DFT results

r²SCAN+rVV10 gives an atomically thin sheet of Mo3Se2S4 an average in-plane Young's modulus Y_2D of 127.1 N/m.

DFT (PBE) gives an atomically thin sheet of WSTe an average in-plane Young's modulus Y_2D of 111.6 N/m.

SevenNet-0 (machine-learned potential) gives an atomically thin sheet of AlB3N4 an average in-plane Young's modulus Y_2D of 130.6 N/m.

PET-OMAD-S+D3(BJ) (machine-learned potential) predicts that a sheet of Ga6Te3Se2S has an average in-plane Young's modulus Y_2D of 62.65 N/m.

DFT (LDA) gives an atomically thin sheet of BN an average in-plane Young's modulus Y_2D of 282.7 N/m.

PET-OMAD-S (machine-learned potential) predicts that an atomically thin sheet of Ga6TeS2Se3 has an average in-plane Young's modulus Y_2D of 65.94 N/m.

r²SCAN+D3(BJ)-ATM predicts that an atomically thin sheet of SnS2 has an average in-plane Young's modulus Y_2D of 76.02 N/m.

DFT (PBEsol) predicts that an atomically thin sheet of Si7C has an average in-plane Young's modulus Y_2D of 84.14 N/m.

DFT (PBE) predicts that an atomically thin sheet of SnGe3C4 has an average in-plane Young's modulus Y_2D of 127.2 N/m.

PET-MAD-S 1.6 (machine-learned potential) predicts that an atomically thin sheet of PbSnS2 has an average in-plane Young's modulus Y_2D of 45.45 N/m.

Stillinger-Weber (force field) gives an atomically thin sheet of MoSe2 an average in-plane Young's modulus Y_2D of 103.2 N/m.

DFT (PBEsol) gives a sheet of Mg3Br5Cl an average in-plane Young's modulus Y_2D of 34.08 N/m.

MACE-MPA-0 (machine-learned potential) predicts that an atomically thin sheet of Ga4TeSeS2 has an average in-plane Young's modulus Y_2D of 52.94 N/m.

DFT (PBEsol) predicts that an atomically thin sheet of Al6Te3Se2S has an average in-plane Young's modulus Y_2D of 63.72 N/m.

PET-MAD-S 1.6 (machine-learned potential) predicts that a sheet of NbSn3S8 has an average in-plane Young's modulus Y_2D of 60.59 N/m.

PET-OMAD-S+D3(BJ) (machine-learned potential) gives an atomically thin sheet of AlB3P4 an average in-plane Young's modulus Y_2D of 98.90 N/m.

MACE-MPA-0 (machine-learned potential) predicts that an atomically thin sheet of Sn2Ge2P2IBr (remark: doubtful: it relaxed to a cell whose proportions differ from the given one's by over 8%) has an average in-plane Young's modulus Y_2D of 27.98 N/m and an E_mix (reference: SnGePI and SnGePBr sheets of the same type) of 0.836 meV atom⁻¹.

SevenNet-l3i5 (machine-learned potential) predicts that an atomically thin sheet of Hf2ZrSe6 has an average in-plane Young's modulus Y_2D of 51.99 N/m.

DFT (r2SCAN) gives an atomically thin sheet of In3GaTe4 an average in-plane Young's modulus Y_2D of 48.15 N/m and an E_mix (reference: InTe and GaTe sheets of the same type) of 12.82 meV atom⁻¹.

GFN1-xTB (tight binding) predicts that an atomically thin sheet of MoS2 has an average in-plane Young's modulus Y_2D of 78.79 N/m.